VNbO4 in Imm2 by PBE => cell length a 3.999 angstrom, cell parameter along the b axis 6.218 angstrom, unit-cell parameter c 8.726 angstrom, mass density 3.181 g/cm3, mean nearest-neighbor separation 1.875 angstrom
A-type lutetium oxide, under biaxial strain of -1.5% in the (0001) plane by PBEsol => cell length a 3.510 angstrom, unit-cell parameter c 5.815 angstrom, mass density 10.65 g/cm3, mean nearest-neighbor separation 2.195 angstrom, shortest Lu–X distance (X in the first shell) 2.122 angstrom, longest Lu bond length in the first coordination shell 2.487 angstrom; vs experiment: unstrained Lu2O3 (bcc, Ia-3): density = 9.42 g/cm³
CuInPCl in I2_12_12_1, under biaxial strain of +2% in the (001) plane by PBEsol => cell length a 5.794 angstrom, cell parameter along the b axis 6.062 angstrom, mass density 4.451 g/cm3, mean nearest-neighbor separation 2.353 angstrom, shortest P–X distance (X in the first shell) 2.212 angstrom, longest P bond length in the first coordination shell 2.484 angstrom
La2MnAlO6 in P4/mmm by PBEsol => cell length a 3.819 angstrom, unit-cell parameter c 7.578 angstrom, mass density 6.848 g/cm3, mean nearest-neighbor separation 2.050 angstrom